First-principles data

SrCaNb2O6 [P4/mmm] / r²SCAN / electronic DOS g(EF): 0.256 states/eV per atom
InGaSSe [P-6m2, no. 187], +1% biaxial strain in the (0001) plane / PBE+D3(BJ) / strain energy: 1.380 meV atom⁻¹ / average in-plane normal stress (+ tensile, − compressive): 0.942 GPa